Simulation summary

At the HSE06 level, the (11-20) surface plane of Sr2LaTe3 (P-3m1) (9.2 Å film) shows a density of states within about 0.2 eV of the Fermi energy of 0.282 states/eV per atom. According to GGA-PBEsol, NbMoCo4 (P-3m1) has a bulk modulus K of 269 GPa. According to HSE06, the (100) surface of CoTi2S4 (C2/m) (16.4 Å film) (remark: doubtful: it includes the strain energy of another functional's geometry) has a surface formation energy of 1.6 J m-2. At the GGA-PBEsol level, Nb2Co3Cu (R-3m) shows a density of states within about 0.4 eV of the Fermi energy of 1.415 states/eV per atom. At the r²SCAN level, P_S (6-fold site) in Nb3S4 (P63/m) (1 in 16) shows a cell parameter a of 9.578 Å, a cell length c of 3.434 Å, a mean dopant–neighbour distance over the 6 closest atoms of 2.544 Å and a relative change in volume per atom of 0.042 %. At the mTASK level, Ge_Sb in La3SbO3 (P-1) (1 in 4) shows a calculated occupied-unoccupied gap of 0.000 eV. According to r²SCAN, Mn3Ru2CoAs3 (Amm2) has a density of states within about 0.2 eV of the Fermi energy of 0.418 states/eV per atom, a spin polarisation in the vicinity of the Fermi level of -34.51 % and a largest atomic spin magnetic moment of 3.901 μ_B. According to PET-OMat-S+D3(BJ) (machine-learned potential), Ge3As2P (C2/m) (remark: doubtful: it relaxed to a cell whose proportions differ from the given one's by over 8%) has a formation energy from the elements of 0.0 eV atom⁻¹.